Simulation summary

monoclinic FeSiF6 [C2] by r²SCAN+U -> largest local moment 3.51 μ_B, magnetization 0.00 T, ferromagnetic stabilization energy relative to the lowest competing magnetic order -1 meV per magnetic atom